Within optB86b-vdW on r²SCAN geometries, palladium diffusion by exchange with a vacancy in hexagonal Hf (hafnium metal) (P6_3/mmc) (on the Hf sublattice, in a pair with one Hf vacancy) (remark: the same calculation in r2SCAN missed its lab check on differences between solutes) is found to have an activation energy for diffusion including vacancy formation, thermal equilibrium vacancies of 2.99 eV and an activation energy of diffusion at a fixed vacancy concentration of 0.67 eV.
Zn on Si's site near the interface of pseudomorphic Si0.75Ge0.25 on Si(001) (2.0 Å deep in Si0.75Ge0.25, measured from interface 1, 4-fold coordinated by Si) was studied in r²SCAN (remark: one site in one model; the same calculation in HSE06 missed its lab check), where its trap energy E_T − E_V for the -1/-2 transition, with respect to the Si0.75Ge0.25 valence band equals 0.24 eV.
the R3m phase of InGaZnO4 with tungsten impurities occupying 4% of the indium lattice sites (4.9×10²⁰ per cm³) (Ga, Zn in separate layers, ordered array of neutral dopants, undoped-host r2SCAN cell, site point group 3m, SOC off) was studied in TASK on r²SCAN geometries (remark: not checked against measurements; one dopant per cell can't show mixed charge states; dopant states pin the Fermi level, so the carrier count is an estimate), where its number of free electrons per dopant atom equals 0.31.
Within HSE06//r²SCAN+rVV10, a single H adatom on bare wurtzite ZnO(10-10) (remark: the same calculation in r2SCAN+rVV10 missed its lab check on barriers; the program warned about an electronic state) is found to have a hopping barrier along the easiest diffusion direction of 1.136 eV and a surface migration energy by the hopping mechanism, second easiest direction of 1.732 eV.
Within ωB97M-V/SMD//B3LYP-D4, the first transition state for Ti–O bond cleavage in Ti(OH)3-OTi(OH)3 (TiO2 cluster model) by HF in water (4 further explicit waters, etchant at 1 mol/L, a path on which the metal first binds the new group; at this point: Ti-F forms) is found to have a Ti-O Wiberg bond order (bond to the leaving group) of 0.70, an IAO charge on the central Ti atom of 1.50 e, an IAO partial charge of the leaving oxygen atom of -0.69 e and a Wiberg bond order (WBO) of the forming titanium–fluorine bond of 0.07.
Within RPBE//rev-vdW-DF2, the reaction N2O* → NO* + N* on Ir(111) precovered with 9.7 O per nm² (1.03 nm² cell) (remark: the layer rearranges into a higher form than its reference, and a lower one may exist; the search may have missed a lower arrangement of the layer) is found to have a transition-state energy relative to the separately adsorbed products of 0.70 eV and a transition-state level on the energy profile, with the gas-phase reactant as zero of 1.95 eV.
Within HSE06-D3(BJ)//r²SCAN+rVV10, the etch step *Ga + *OH + HF(g) + H2O(g) → *Ga-F + H2O(g) + H2O(g) (HF turning OH into H2O, with H2O as the proton's relay) on (0001) surface of GaN with three quarters of the topmost gallium atoms capped by OH and the remainder by H2O (surface unit cell of 1.05 nm²) (remark: not checked against measurements; a barrierless path may exist; a lower path may exist; other bonds change too; the polar slab has an unscreened field; the surface is metastable, as it has a lower form) is found to have an intrinsic activation energy (relative to the adsorbed reactant) of 0.61 eV.
an intact Si-O bond near the interface of m-HfO2(001) on amorphous SiO2 (0.6 Å into the amorphous SiO2 from interface 1, total charge 0, reaction: Si-O + NH3 → Si-NH2 + H-O) was studied in RPBE + transition-state theory with a kT/h prefactor (remark: one path at one site in one model; the bonds that change differ from those named; more than one step, with one saddle converged; not checked against measurements), where its lg(k_f/s⁻¹), ZPE-corrected, at 125 °C equals -7.3, its lg(k_f/s⁻¹), ZPE-corrected, at 400 °C equals 1.2, its decadic logarithm of the ZPVE-corrected rate constant of the reverse reaction in s⁻¹ at 125 °C equals -4.1 and its decadic logarithm of the ZPVE-corrected rate constant of the reverse reaction in s⁻¹ at 400 °C equals 3.1.